Simulation summary

Q: What does r2SCAN+rVV10 give for SnAgKBr$_6$ (space group P$\bar{3}$1c, #163)?
A: The calculated least direct gap is 1.50 eV and the calculated band gap with spin-orbit coupling is 1.46 eV.